Task: estimate the MACE-MPA-0 (machine-learned potential) result for VFe$_2$NiPt (P2/c, No. 13) (superlattice with 2/2 periodicity).
Answer: ΔE$_f$ -0.2 eV atom⁻¹